First-principles data

[r2SCAN+rVV10] w-Al₀.₆₇Sc₀.₃₃N(0001) capacitor (Pt(111) electrodes, shorted, V = 0), 8 cation planes thick, ordered alloy with zigzag chains of the rarer cation, fcc Pt strained to fit the film, abrupt single-domain model, with Al in place of the metal of the electrode's first plane at its top interface (remark: not checked against measurements; an electrode reconstructed; such voltages were far off in lab checks, mostly with the wrong sign): (φn^top − φn^bottom)/e at zero displacement field = -0.21 V
[RPBE on r2SCAN+rVV10 geometries] a shorted capacitor of polar (Pca21) Hf0.5Zr0.5O2 (001) between W(110) electrodes, 8 cation planes thick, ordered alloy, bcc W strained to fit the film, abrupt single-domain model, polarization counted from cubic fluorite, with 1/2 O removed and 1/2 N added for each outermost cation at its top interface (remark: not checked against measurements; such voltages were far off in lab checks, mostly with the wrong sign): (φn^top − φn^bottom)/e at zero displacement field = -0.30 V
[RPBE on r2SCAN+rVV10 geometries] short-circuited TiN(111)/ZrO₂(001)/TiN(111) capacitor with a polar Pca2_1 film and Ti-terminated electrodes, 8 cation planes thick, rock-salt TiN strained to fit the film, abrupt single-domain model, polarization counted from cubic fluorite, with 1/2 O added and 1/2 H added for each outermost cation at its top interface (remark: not checked against measurements; a band edge is near the Fermi level in r2SCAN+rVV10, so carriers may spill into the film; electrons in the film probably pin an interface's barrier; such voltages were far off in lab checks, mostly with the wrong sign): (φn^top − φn^bottom)/e at zero displacement field = 0.21 V
[RPBE on r2SCAN+rVV10 geometries] a shorted capacitor of tetragonal (P4mm) PbZr0.5Ti0.5O3 (001) between Cr(001) electrodes, 16 cation planes thick, ending in (Zr,Ti)O2 below and PbO above, ordered alloy, bcc Cr strained to fit the film, abrupt single-domain model (remark: not checked against measurements; sensitive to spin; a band edge may be pinned at the Fermi level; carriers spilled into the film in r2SCAN+rVV10, so barriers and fields reflect a pinned band edge, not the interface; electrons in the film probably pin an interface's barrier; such voltages were far off in lab checks, mostly with the wrong sign): (φn^top − φn^bottom)/e at zero displacement field = 0.04 V